DFT results

Within optB86b-vdW on r²SCAN geometries, Re migration by the interstitial mechanism in TaN in P-62m (remark: not checked against measurements) is found to have an activation energy for migration in the [001] direction of 2.34 eV and a barrier to long-range 3D migration of 2.98 eV.
Ti migration by the vacancy mechanism in OsAl in Pm-3m (starting from Ti on Os's site and a vacancy of Os, whose lowest pair has Ti moved to Al's site) was studied in optB86b-vdW on r²SCAN geometries (remark: not checked against measurements; an upper bound; activation energies built on it missed their lab check), where its barrier to long-range 3D migration equals 3.13 eV and its highest saddle-point energy for solute jumps, relative to the most stable solute–vacancy pair equals 1.75 eV.
Within r2SCAN, interstitial vanadium diffusion in iridium monosilicide (IrSi) in Pnma, no. 62 (cell setting with b < a < c) (remark: not checked against measurements) is found to have a barrier to long-range 3D migration of 1.65 eV and a transition-state solution energy of V, highest saddle, vs. elemental bulk V of 3.19 eV.
S migration by the vacancy mechanism in zinc-blende InP in F-43m (path: the lowest for long-range travel, on P's site, paired with a vacancy of P, charge +2) was studied in HSE06 (remark: the pair may not be bound), where its diffusion barrier equals 2.37 eV.
Within PBEsol on r²SCAN geometries, Os migration by the vacancy mechanism in Ta2N in P-31m (on Ta's site, paired with a vacancy of Ta) (remark: not checked against measurements; activation energies built on it missed their lab check) is found to have a migration energy in the (001) plane of 3.53 eV, an upper bound on the migration barrier for three-dimensional diffusion of 3.87 eV and a highest saddle-point energy for solute jumps, relative to the most stable solute–vacancy pair of 3.53 eV.
Vacancy-assisted Pd migration in zirconium nitride (ZrN) in Fm-3m, no. 225 (substituting for N, as a complex with a vacant N site) was studied in RPBE on r²SCAN geometries (remark: not checked against measurements; activation energies built on it missed their lab check), where its barrier to long-range 3D migration equals 3.12 eV and its highest saddle-point energy for solute jumps, relative to the most stable solute–vacancy pair equals 2.36 eV.
Vacancy-assisted Cd migration in nickel disilicide (NiSi$_2$) in Fm-3m, no. 225 (substituting for Si, as a complex with a vacant Si site) was studied in r2SCAN (remark: not checked against measurements; an upper bound; activation energies built on it missed their lab check), where its barrier to long-range 3D migration equals 1.23 eV and its highest saddle-point energy for solute jumps, relative to the most stable solute–vacancy pair equals 0.49 eV.
Mn migration by the vacancy mechanism in NbN in P-6m2 (on N's site, paired with a vacancy of N) was studied in r2SCAN (remark: not checked against measurements; an upper bound; a lower path may be missing; activation energies built on it missed their lab check), where its migration energy in the (001) plane equals 3.42 eV, its upper bound on the migration barrier for three-dimensional diffusion equals 5.08 eV and its highest saddle-point energy for solute jumps, relative to the most stable solute–vacancy pair equals 2.25 eV.
Cd$_{\mathrm{i}}$ migration in dititanium nitride (Ti$_2$N) in P4$_2$/mnm, no. 136 was studied in PBEsol on r²SCAN geometries (remark: not checked against measurements), where its activation energy for migration in the [001] direction equals 0.33 eV, its barrier to long-range 3D migration equals 2.40 eV and its transition-state solution energy of Cd, highest saddle, vs. elemental bulk Cd equals 6.47 eV.
Vacancy-assisted diffusion of substitutional Mn on Ni sites in nickel (Ni) (path: the lowest for long-range travel) was studied in PBEsol, where its diffusion barrier equals 1.18 eV.
Within HSE06, O$_{\mathrm{i}}$ migration in cadmium telluride (CdTe) (path: the lowest for long-range travel, charge 0) (remark: not checked against measurements) is found to have a diffusion barrier of 1.07 eV.
Pd$_{\mathrm{i}}$ migration in ditungsten nitride (W$_2$N) in I4$_1$/amd, no. 141 was studied in PBEsol on r²SCAN geometries (remark: not checked against measurements; the host's order may not be its lowest; a lower, disordered structure isn't counted), where its migration energy in the (001) plane equals 2.53 eV, its barrier to long-range 3D migration equals 2.70 eV and its transition-state solution energy of Pd, highest saddle, vs. elemental bulk Pd equals 7.77 eV.